* tetragonal Li₂PbSiS₄ [I4̄2m]: hybrid DFT (HSE06) calculated Eg^dir 3.12 eV; vs measured: band gap = 2.51 eV (tetragonal)
* LuAuSe2 [R-3m]: r2SCAN+rVV10 calculated Eg^dir 2.20 eV
* monoclinic Fe₄O₅(OH)₃ [Pm]: r2SCAN+U calculated Eg^dir 0.33 eV
* Cs2Mg(CO3)2 [R-3m]: hybrid DFT (HSE06) calculated Eg^dir 6.03 eV
* monoclinic Tl₄Ca₃O₉ [C2/m]: hybrid DFT (HSE06) calculated Eg^dir 2.11 eV
* monoclinic RuP₄H₄ [C2/c]: hybrid DFT (HSE06) calculated Eg^dir 2.29 eV
* Li7N2Cl [C2/m]: hybrid DFT (HSE06) calculated Eg^dir 2.24 eV
* monoclinic Sr₃Lu₄O₉ [C2/m]: r2SCANh calculated Eg^dir 4.36 eV, crystallographic density Dx 7.95 g/cm3, energy above the convex hull of competing phases 42 meV per atom
* CsCr3O8 [P-3m1]: PBE+U calculated Eg^dir 2.09 eV
* orthorhombic Ca₂PN₃ [Cmc2₁]: hybrid DFT (HSE06) calculated Eg^dir 3.87 eV
* tetragonal Ag₂GaBS₄ [I4̄]: r2SCANh calculated Eg^dir 2.96 eV, crystallographic density Dx 4.70 g/cm3, energy above the convex hull of competing phases 21 meV per atom
* orthorhombic MnSeO₄ [Cmcm]: r2SCAN+U calculated Eg^dir 2.86 eV
* rhombohedral Pb₂Bi₄Sb₂Te₁₁ [R3̄m]: hybrid DFT (HSE06) calculated Eg^dir 0.95 eV
* monoclinic FeOF [P2₁/c]: hybrid DFT (HSE06) calculated Eg^dir 4.17 eV, crystallographic density Dx 4.12 g/cm3; vs measured: FeOF (rutile, P42/mnm): density = 4.56 g/cm³ (X-ray density, X-ray cell)
* tetragonal CdInAlTe₄ [I4̄]: hybrid DFT (HSE06) calculated Eg^dir 1.67 eV, crystallographic density Dx 5.28 g/cm3, energy above the convex hull of competing phases 8 meV per atom
* tetragonal Rb₂FeBr₅ [P4/mmm]: r2SCAN+rVV10 calculated Eg^dir 0.98 eV
* tetragonal BaSrCuHgO₄ [P4mm]: DFT (r2SCAN) calculated Eg^dir 1.17 eV
* cubic SrCaSi [F4̄3m]: hybrid DFT (HSE06) calculated Eg^dir 0.90 eV
* cubic Sr₂ZnH₆ [Fm3̄m]: hybrid DFT (HSE06) calculated Eg^dir 2.29 eV
* rhombohedral Li₃SCl [R3c]: hybrid DFT (HSE06) calculated Eg^dir 5.45 eV
* cubic NaSbF₆ [Fm3̄m]: hybrid DFT (HSE06) calculated Eg^dir 7.71 eV
* orthorhombic CsSrBr₃ [Imma]: HSEsol calculated Eg^dir 5.62 eV, crystallographic density Dx 3.82 g/cm3, energy above the convex hull of competing phases 12 meV per atom
* triclinic PdSe₂Br₆ [P1̄]: HSEsol calculated Eg^dir 2.68 eV, crystallographic density Dx 4.15 g/cm3, energy above the convex hull of competing phases 9 meV per atom
* tetragonal K₂CaTa₂O₇ [I4/mmm]: DFT (r2SCAN) calculated Eg^dir 3.05 eV